First-principles data

Our DFT code and PySCF (periodic CASCI) gives Cs2NaGaF6:Cr3+ (7 GPa) an energy of the ²E state of 1.930 eV, a ⁴T_2 absorption band maximum of 1.927 eV and an emission energy of 1.503 eV.
Our DFT code and PySCF (periodic CASCI) gives Cs2LiInF6:Cr3+ (4 GPa) an energy of the ²E state of 1.927 eV, a Stokes shift of the ⁴T_2 state of 0.522 eV and an emission energy of 1.360 eV.
embedded-cluster CASCI(3,5) on r2SCAN orbitals gives Rb2NaGaF6:Cr3+ (3 GPa) an energy of the ²E state of 1.967 eV, a ⁴T_2 absorption band maximum of 1.780 eV and an emission energy of 1.452 eV.